HSE06+D3(BJ) run on monoclinic HfSe4Ta (P2/m, no. 10) finished: calculated band gap = 0.00 eV
SevenNet-0 (machine-learned potential) run on monoclinic In3Y2Zn (Cm, no. 8) finished: bulk modulus = 60 GPa
LDA (VWN) run on tetragonal LaSc2Si3 (P4/mmm, no. 123) finished: density of states within about 0.2 eV of the Fermi level = 0.866 states/eV per atom
HSE run on rhombohedral AsGa4In3P6 (R3m, no. 160) finished: calculated band gap = 1.52 eV
MS-B86bl run on orthorhombic MnPt5 (Cmmm, no. 65) finished: density of states within about 0.2 eV of the Fermi level = 0.926 states/eV per atom, spin polarisation near the Fermi level = 15.81 %, largest spin moment on one atom = 3.999 μB
TASK run on CsF3 (R-3m) finished: calculated smallest direct gap = 3.222 eV
HSE run on rhombohedral MnTa2V3 (R-3m, no. 166) finished: formation energy = -0.02 eV per atom
HSE06+D3(BJ) run on rhombohedral ClH2Lu (R-3m, no. 166), cell parameters taken from LuH2Br finished: calculated band gap = 2.51 eV
GGA-PBEsol run on tetragonal Au2BiIn2Sb (P-4m2, no. 115), +2% isotropic strain within the (001) plane finished: volume = 25.6 Å³ per atom
PET-OMat-S+D3(BJ) (machine-learned potential) run on Nb2AsP (Pc), +1.8% shear strain between [100] and [010] finished: lowest optical phonon at the zone centre (negative if imaginary) = 137.6 cm⁻¹
GGA-PBEsol run on CoPtBr6 (R-3) finished: net magnetic moment = 0.37 μB per atom
vdW-DF2 run on trigonal ordered Cd0.25Zn0.75S0.25Se0.75 (P3m1, no. 156) (remark: doubtful: it includes the strain energy of another functional's geometry) finished: formation energy = -0.74 eV per atom
RPA@r2SCAN run on rhombohedral AsGeNa (R3m, no. 160) finished: formation energy = -0.35 eV per atom
r²SCAN run on Ti3Ru2Zn (P4/mmm) finished: density = 7.758 g/cm³, mean distance to the nearest neighbour = 2.654 Å, lattice constant a = 3.087 Å, lattice constant c = 9.236 Å, mean distance from the Zn site to its 8 nearest neighbours = 2.704 Å
HSE run on PdPt5Ge3 (Amm2) finished: calculated band gap = 0.00 eV
DFT-LDA run on tetragonal Ag2GeMgSe4 (I-42m, no. 121) finished: volume = 24.5 Å³ per atom
HSE run on CaMo2O5 (P21/m), +1.5% biaxial strain in the (100) plane (remark: doubtful: the cell isn't fully relaxed) finished: volume = 13.1 Å³ per atom
r²SCAN run on monoclinic BBiS4Sr (C2/m, no. 12), -2.4% isotropic strain within the (100) plane finished: static dielectric constant = 27.3
HSE run on tetragonal Co2NbSi2 (I4/mmm, no. 139), +2.4% isotropic strain within the (100) plane finished: density of states within about 0.2 eV of the Fermi level = 0.347 states/eV per atom, energy relative to the unstrained cell = 18.15 meV/atom, mean in-plane stress, positive in tension = 9.255 GPa
DFT-LDA run on tetragonal Co3IrNb4 (I4/mmm, no. 139), uniaxial strain ε = -4.5% along [110] finished: volume = 13.8 Å³ per atom
GGA-PBEsol run on Sn7Sb (I-42m), on the lattice of Sn7Ge finished: mean distance to the nearest neighbour = 2.964 Å, mean distance from the Sb site to its 6 nearest neighbours = 3.038 Å
PET-OMat-S (machine-learned potential) run on GaAl5N3As3 (P3m1) finished: volume = 16.2 Å³ per atom
WC run on tetragonal ordered Mg0.5Hg0.5Se (P-4m2, no. 115) (remark: without LO-TO splitting) finished: highest zone-center phonon frequency = 278 cm⁻¹
SevenNet-0 (machine-learned potential) run on tetragonal Ru4Sc3W (P4/mmm, no. 123) finished: shear modulus (Hill average) = 41.65 GPa, Young's modulus (Hill average) = 116.5 GPa, elastic constant C11 = 249.8 GPa, elastic constant C12 = 169.2 GPa, elastic constant C13 = 157.9 GPa, elastic constant C33 = 254.6 GPa
HSE06+D3(BJ) run on trigonal Pt2S3Se3Ta (P3m1, no. 156) finished: elastic constant C33 = 45.54 GPa, elastic constant C44 = 34.34 GPa, Poisson's ratio (Hill average) = 0.228
PET-OMAD-S (machine-learned potential) run on AgCuSb (F-43m), -1.5% biaxial strain in the (001) plane finished: volume = 18.7 Å³ per atom
Stillinger-Weber (force field) run on zinc-blende ZnS (F-43m, no. 216), -3% isotropic strain within the (111) plane finished: energy relative to the unstrained cell = 17.27 meV/atom, mean in-plane stress, positive in tension = -5.784 GPa
r²SCAN run on orthorhombic ordered In0.25Al0.75P0.25As0.75 (Pmm2, no. 25) finished: volume = 23.5 Å³ per atom
rSCAN run on tetragonal CaLaNi (I4mm, no. 107) finished: formation energy = -0.09 eV per atom
HSEsol run on cubic Au5Sc (F-43m, no. 216), cell parameters taken from YAu5 finished: density of states within about 0.2 eV of the Fermi level = 0.550 states/eV per atom
r²SCAN run on KGaS2 (I4/mcm) finished: formation energy = -1.21 eV per atom
HSE run on tetragonal AlGa2Sb3 (I-4m2, no. 119), uniaxial strain ε = +1.2% along [100] finished: calculated band gap = 0.98 eV